Simulation summary

Crystal; Space group; Case; Functional; Surface energy per unit area [J/m^2]
TiTa2; P-3m1; (01-12) surface; r²SCAN+rVV10; 2.8